| Compound | Symmetry | Theory | Calculated widest gap near the Fermi level [eV] | Calculated gap between filled and empty levels [eV] |
|---|---|---|---|---|
| Sr2PtNiO6 | R-3 | HSE06 | 0.792 | 0.792 |